Formula & Symmetry & Theory & Lowest Γ-point phonon frequency excluding acoustic modes (imaginary reported as negative) [cm^-1] \\
\hline
Ti$_{2}$NbIn & Fm$\bar{3}$m & PET-OMAD-S (machine-learned potential) & 148.7 \\
La$_{2}$Cu$_{2}$O$_{5}$ & C2/m & SevenNet-0 (machine-learned potential) & 71.17 \\
V$_{3}$Mo$_{2}$ & R$\bar{3}$m & PBEsol & 207.8 \\
InGa$_{2}$As$_{2}$Sb & I$\bar{4}$m2 & SevenNet-l3i5 (machine-learned potential) & 53.90 \\
InGa3Se3S & Pm & rev-vdW-DF2 & 49.16 \\
VFe$_{4}$AlSi$_{2}$ & R$\bar{3}$m & PET-OMat-S (machine-learned potential) & 196.2 \\
Mn$_{3}$Fe$_{2}$Co$_{2}$ & R3m & MACE-MPA-0 (machine-learned potential) & 62.64 \\
Mn$_{3}$Pt$_{2}$Ni$_{5}$ & Pmmm & PBEsol & 55.45 \\